Calculated properties

Task: estimate the rev-vdW-DF2 result for WOCl3 on the Si-terminated tetragonal WSi2(112) surface at an initial O coverage of 12.1 atoms/nm² (1.24 nm² cell) (remark: the surface itself rearranges; the layer rearranges into a higher form than its reference, and a lower one may exist; an adsorbed state may be short-lived; may include a further rebuilding of the surface).
Answer: shortest bond from adsorbate W to surface Si 2.50 Å, shortest bond from adsorbate W to surface W 2.97 Å, shortest bond from adsorbate Cl to surface Si 2.11 Å, shortest bond from adsorbate O to surface Si 1.72 Å, shortest bond from adsorbate O to surface W 2.16 Å and longest W-Cl bond length within the adsorbate 2.86 Å